Simulation summary

Within harmonic transition-state theory on optB88-vdW//rev-vdW-DF2, the dissociation of adsorbed SiH$_3$Cl into adsorbed SiH$_2$Cl and H on the Co/Si-terminated CoSi$_2$(110) surface (remark: the same calculation in rev-vdW-DF2 missed its lab check on barriers; it probably has a faster way to split; the saddle is mainly another motion than the bond's breaking) is found to have a log10 of the forward rate constant in s⁻¹ (200 °C) of 11.7, a log10 of the forward rate constant in s⁻¹ (300 °C) of 11.7, a log10 of the forward rate constant in s⁻¹ (400 °C) of 11.8, a log10 of the backward rate constant in s⁻¹ (300 °C, per site at unit coverages) of 6.0 and a log10 of the reaction probability per collision from the gas (300 °C) of -0.2.
the dissociation of adsorbed SiF$_3$ into adsorbed SiF$_2$ and F on the Co/Si-terminated CoSi(100) surface was studied in harmonic transition-state theory on r2SCAN+rVV10//rev-vdW-DF2 (remark: the same calculation in rev-vdW-DF2 missed its lab check on barriers; the slab's lower magnetic state isn't used), where its log10 of the forward rate constant in s⁻¹ (200 °C) equals 5.3, its log10 of the forward rate constant in s⁻¹ (300 °C) equals 6.6, its log10 of the forward rate constant in s⁻¹ (400 °C) equals 7.5 and its log10 of the backward rate constant in s⁻¹ (300 °C, per site at unit coverages) equals 10.9.